{"compound": "3C-carborundum", "space_group": "F-43m", "system": "Ti substituting for C (TiC), defect charge +1, 1 unpaired spin, Ti shifted off its lattice site, akin to an interstitial-vacancy complex", "method": "r²SCAN", "titanium–carbon separation (3 closest C atoms neighbouring Ti or its initial position) [Å]": 2.17, "Ti–C stretching force constant for the 3 nearest C atoms among the neighbors of Ti and of its initial site [eV/Å²]": 6.2, "titanium–silicon separation (3 closest Si atoms neighbouring Ti or its initial position) [Å]": 2.28, "Ti–Si stretching force constant for the 3 nearest Si atoms among the neighbors of Ti and of its initial site [eV/Å²]": 14.6, "interatomic distance between Ti and the 4th nearest of the silicon atoms neighboring it or its starting position [Å]": 2.93, "Ti–Si bond-stretching force constant (4th closest Si atom among the neighbours of Ti and of its original site) [eV/Å²]": 0.0}